Computed values

formula, functional, remark, out-of-plane electronic dielectric constant of the film
"cubic HfO2(110) (distorted by relaxation)/face-centered cubic Pt(110), which rearranged", r2SCAN+rVV10, this method missed its lab check, 4.70
P-3m1 La2O3(0001) on monolayer MoTe2, r2SCAN+rVV10, this method missed its lab check, 4.42
Pnma YAlO3(001) on Fm-3m Ir(110), r2SCAN+rVV10, this method missed its lab check, 3.94
cubic SiC2N4(100) (distorted by relaxation)/hexagonal WN(10-10), r2SCAN+rVV10, this method missed its lab check, 2.40